[DD-RSH-CAM] cubic Y2O3 (Ia-3), interstitial N (remark: a lower state may be missing; a charge may not be stable; this method missed its lab check on levels): emission linewidth at 300 K for electron capture by the +1 charge state = 0.96 eV
[hybrid DFT (HSE06)] HfSiO4 (I4_1/amd), Ru_i center (remark: a lower state may be missing; this method missed its lab check on levels): 300 K emission peak width (FWHM) for capture of a VBM hole by the +1 charge state = 0.86 eV
[DD-RSH-CAM] HfZrO4 (P-1), interstitial Fe, an ordered alloy (remark: a lower state may be missing; this method missed its lab check on levels): emission linewidth at 300 K for electron capture by the +3 charge state = 0.87 eV
[hybrid DFT (HSE06)] hexagonal BN, Si_N center (remark: not checked against measurements): emission linewidth at 300 K for electron capture by the 0 charge state = 0.61 eV
[hybrid DFT (HSE06)] cubic TiSrO3, Fe_Sr center (remark: this method missed its lab check on levels): 300 K emission peak width (FWHM) for capture of a VBM hole by the 0 charge state = 0.67 eV
[hybrid DFT (HSE06)] zinc-blende GeSi (F-43m), interstitial Mn (remark: a lower state may be missing; this method missed its lab check on levels): emission linewidth at 300 K for electron capture by the +2 charge state = 0.18 eV
[DD-RSH-CAM] beta-Si3N4 (P63/m), Rh on Si's site: 300 K emission peak width (FWHM) for capture of a VBM hole by the -2 charge state = 0.69 eV
[hybrid DFT (HSE06)] rhombohedral YOF (R-3m), W on Y's site: 300 K emission peak width (FWHM) for capture of a VBM hole by the +1 charge state = 0.79 eV
[DD-RSH-CAM] Al2MgO4 spinel (Fd-3m), Cr_Mg center (remark: this method missed its lab check on levels): 300 K emission peak width (FWHM) for capture of a VBM hole by the 0 charge state = 0.87 eV
[hybrid DFT (HSE06)] GeSi3 (P-4m2), H_Ge center, ordered alloy (remark: may be too deep; this method missed its lab check on levels): 300 K emission peak width (FWHM) for capture of a VBM hole by the -1 charge state = 0.29 eV
[hybrid DFT (HSE06)] B4C (Cm), Mo_i center (remark: a lower state may be missing; a charge may not be stable; this method missed its lab check on levels): emission linewidth at 300 K for electron capture by the +1 charge state = 0.28 eV
[DD-RSH-CAM] CuAu-I GaAlAs2, bismuth substitutional on aluminum, ordered phase of the alloy: 300 K emission peak width (FWHM) for capture of a VBM hole by the 0 charge state = 0.21 eV
[DD-RSH-CAM] YAl3N4 (Cm), Hf on Al's site, an ordered alloy, on the 2a site with 4 N neighbours at a mean 1.95 Å (remark: this method missed its lab check on levels): 300 K emission peak width (FWHM) for capture of a VBM hole by the 0 charge state = 0.63 eV
[DD-RSH-CAM] 3C-SiC, Fe_i center (remark: a lower state may be missing; a charge may not be stable; this method missed its lab check on levels): 300 K emission peak width (FWHM) for capture of a VBM hole by the +1 charge state = 0.48 eV
[hybrid DFT (HSE06)] cristobalite-like GeSe2 (I-42d), As_Se center (remark: not checked against measurements): 300 K emission peak width (FWHM) for capture of a VBM hole by the -1 charge state = 0.28 eV
[DD-RSH-CAM] GaN, Co_i center (remark: a lower state may be missing; this method missed its lab check on levels): 300 K emission peak width (FWHM) for capture of a VBM hole by the +1 charge state = 0.55 eV
[DD-RSH-CAM] zinc-blende BP (F-43m), Fe_i center (remark: a lower state may be missing; this method missed its lab check on levels): 300 K emission peak width (FWHM) for capture of a VBM hole by the 0 charge state = 0.21 eV
[DD-RSH-CAM] HfO2 (P42/nmc), Cr on Hf's site (remark: this method missed its lab check on levels): 300 K emission peak width (FWHM) for capture of a VBM hole by the -2 charge state = 0.84 eV
[hybrid DFT (HSE06)] GaInZnO4 (R3m), Na_In center (remark: a charge may not be stable): emission linewidth at 300 K for electron capture by the -1 charge state = 0.60 eV
[DD-RSH-CAM] ZnTe (F-43m), P on Zn's site: emission linewidth at 300 K for electron capture by the +1 charge state = 0.51 eV
[hybrid DFT (HSE06)] alpha-quartz GeO2, As_O center (remark: not checked against measurements): 300 K emission peak width (FWHM) for capture of a VBM hole by the -1 charge state = 0.67 eV
[DD-RSH-CAM] GaAl7N8 (Cm), Cr on Ga's site, an ordered alloy (remark: this method missed its lab check on levels): emission linewidth at 300 K for electron capture by the +1 charge state = 0.75 eV
[hybrid DFT (HSE06)] α-AlF3 (R-3c), O_F center (remark: not checked against measurements): emission linewidth at 300 K for electron capture by the 0 charge state = 0.96 eV
[DD-RSH-CAM] 2H-WSe2, Bi_Se center (remark: this method missed its lab check on levels): emission linewidth at 300 K for electron capture by the 0 charge state = 0.17 eV
[DD-RSH-CAM] tetragonal PbTiO3 (P4mm), Al on Ti's site (remark: this method missed its lab check on levels): emission linewidth at 300 K for electron capture by the 0 charge state = 0.61 eV
[hybrid DFT (HSE06)] Al7BN8 (Cm), Ti_Al center, atomically ordered alloy, substitution at the 4b Wyckoff site, 4 neighbouring N atoms, average site–N distance 1.90 Å (remark: this method missed its lab check on levels): 300 K emission peak width (FWHM) for capture of a VBM hole by the 0 charge state = 0.67 eV
[DD-RSH-CAM] B-Nb2O5 (C2/c), interstitial Zn (remark: a lower state may be missing; this method missed its lab check on levels): 300 K emission peak width (FWHM) for capture of a VBM hole by the +1 charge state = 0.71 eV
[hybrid DFT (HSE06)] alpha-Al2O3 (R-3c), Ag_Al center: emission linewidth at 300 K for electron capture by the -1 charge state = 0.84 eV
[hybrid DFT (HSE06)] A-La2O3, N_O center, lattice site of multiplicity 1 and Wyckoff letter a, bonded to 6 La and 6 O, bond lengths averaging 2.94 Å (remark: not checked against measurements): emission linewidth at 300 K for electron capture by the 0 charge state = 0.59 eV
[hybrid DFT (HSE06)] zinc-blende AlP (F-43m), Ti_Al center (remark: this method missed its lab check on levels): emission linewidth at 300 K for electron capture by the +1 charge state = 0.28 eV
[hybrid DFT (HSE06)] zinc-blende CdS, Fe_Cd center (remark: this method missed its lab check on levels): emission linewidth at 300 K for electron capture by the +1 charge state = 0.36 eV
[DD-RSH-CAM] diamond (C), Ce_C center (remark: not converged with the cell's size; not checked against measurements): emission linewidth at 300 K for electron capture by the +1 charge state = 0.45 eV